Task: estimate the DFT-PBEsol result for KH2SI (space group Pmma, #51).
Answer: CBM effective mass 0.39 m0

Task: estimate the optB88-vdW result for Cd3Pt4Ga (space group I4/mmm, #139).
Answer: calculated electronic band gap 0.0 eV

Q: What does DFT (r2SCAN) give for WO2 (space group Fm-3m) (at 15 GPa)?
A: The mean density of states in a window of roughly ±0.2 eV centred on EF is 1.430 states/eV per atom and the Fermi velocity averaged over the Fermi surface is 2.059 10⁵ m/s.

Q: What does DFT (r2SCAN) give for Ta3NbN4O4 (space group Cm, #8)?
A: The average volume per atom is 13 A^3/atom.

Q: What does DFT (r2SCAN) give for Hg2CuSbS4 (space group I-42m, #121) (remark: without LO-TO splitting)?
A: The maximum zone-center phonon frequency (no LO-TO splitting) is 278 1/cm.

Q: What does DFT-PBEsol give for TiNb2CN2 (space group P-3m1, #164)?
A: The ρ(300 K) is 27 μΩ-cm.

Task: estimate the DFT-PBEsol result for MgSrRh4 (space group F-43m) (remark: without LO-TO splitting).
Answer: maximum zone-center phonon frequency (no LO-TO splitting) 273 1/cm

Q: What does PET-MAD-S 1.6 (machine-learned potential) give for Ta2WMo (space group P4mm)?
A: The compression modulus is 177 GPa.

Q: What does hybrid DFT (HSE06) give for Ag3Bi (space group Pmmn) (remark: without LO-TO splitting)?
A: The maximum zone-center phonon frequency (no LO-TO splitting) is 125 1/cm.

Task: estimate the DFT-PBEsol result for ScGaAl2N4 (space group Cm, #8) (-3% [001] uniaxial strain, lateral dimensions fixed).
Answer: calculated minimum vertical band gap 3.528 eV

Q: What does DFT-PBEsol give for BaAuZn2 (space group R-3m)?
A: The calculated electronic band gap is 0.0 eV.

Task: estimate the DFT (r2SCAN) result for Sc3Rh3FeCo2Cd3 (space group Imm2) (remark: doubtful: it relaxed to a cell whose proportions differ from the given one's by over 8%).
Answer: calculated electronic band gap 0.0 eV

Task: estimate the MACE-MPA-0 (machine-learned potential) result for Ba3CaTa2O9 (space group P-3m1).
Answer: lowest ω_opt(Γ) (< 0 if imaginary) 61.81 1/cm

Q: What does DFT (r2SCAN) give for SrAl2Te4 (space group I422, #97)?
A: The formation enthalpy is -1.0 eV per atom.

Task: estimate the r²SCAN+rVV10 result for K2ScSbTe3S (space group Pm, #6).
Answer: hole effective mass (harmonic mean over directions) 1.039 m0

Task: estimate the hybrid DFT (HSE06) result for Sr2Al3Ge (space group P-6m2, #187) (remark: doubtful: it includes the strain energy of another functional's geometry).
Answer: formation enthalpy -0.4 eV per atom